First-principles data

With r2SCAN with HSE06 band edges, we obtain for the interface between TiNi₃ and GaN (0001) (remark: this method failed its lab check) an n-type SBH of 1.03 eV and a p-type SBH of 2.13 eV.

Calculations on Au(001) contact on β-Ga₂O₃(100) with Ga replaced by Si at the interface (2.83×10¹⁴ cm⁻²) with DFT-r2SCAN (remark: the Fermi level reaches a band edge; a lone dopant may differ; an idealized interface; this method failed its lab check on Si and Ge) yield an electron injection barrier at the contact of -0.08 eV and a Schottky barrier height for holes of 3.11 eV.